Calculated properties

According to PBEsol, Pb7Si2C3 in Cm has a density of states within about 0.4 eV of the Fermi level of 0.325 states/eV per atom. According to LAK, B7N2P5 in I-4m2 has an energy of formation of -0.32 eV per atom. At the r2SCAN level, Au6PbBi in Pmm2 shows an elastic Debye temperature of 122.0 K. According to PET-MAD-S 1.6 (machine-learned potential), V2Sn in Cmcm has a volume of 15.8 Å³ per atom. According to mBJ, ordered Cd0.5Zn0.5Te in Pna2_1 (-3.6% axial strain along [001] at fixed cross-section) has a hole mass (harmonic mean over directions) of 0.326 m_e. At the PBEsol level, CdSnCl6 in P312 shows a bulk modulus of 33 GPa. According to PBEsol, Ca2NiPdO6 in R-3 (100% unlike-species pairs, R-3 ordering) has an energy relative to the R3 order of 1.404 meV/atom. At the rSCAN level, TiRh in P4/mmm shows a calculated band gap of 0.00 eV. When TiRh (phase not stated) is measured, the band gap is 0 eV (a metal, no gap). According to HSE06+BSE, Ruddlesden-Popper Sr2SnO4 in I4/mmm has a refractive index at 589 nm with excitons of 2.022. At the SOGGA level, Zr2Au4Cd3 in P-3m1 shows a volume of 18.6 Å³ per atom. According to r2SCAN, CoPd2PtTe6 in R-3 has a volume of 23.2 Å³ per atom. At the MN12-L level, Ta2Nb2CN3 in Cm (-1% uniaxial deformation along [100]) shows a density of states within about 0.2 eV of the Fermi level of 0.300 states/eV per atom. At the GFN1-xTB (tight binding) level, ordered Sn0.5625Si0.4375 in P3m1 ((0001) in-plane biaxial strain of +1.5%) shows an energy relative to the unstrained cell of 2.615 meV/atom and a mean in-plane stress, positive in tension of 1.142 GPa. According to SCAN, KIrS2 in R-3m has a hole mass (harmonic mean over directions) of 0.876 m_e. At the PBEsol+DMFT level, Au2CoSn in F-43m shows a largest lasting moment of a d shell in the paramagnet of 1.581 μB, a largest instantaneous moment of a d shell of 1.819 μB and a mass enhancement of the quasiparticles of 5.565. According to HSE06, Ta3Ti2W3 in Immm (+0.8% uniaxial deformation along [001]) has a calculated band gap of 0.00 eV.